DFT results

r2SCAN predicts that Ru_i in amorphous MgAl2O4 (charge -1, mean over cells' lowest sites) (remark: this method missed its lab check; a learned potential made the glass) has a distance from Ru to its nearest atom of 2.12 Å.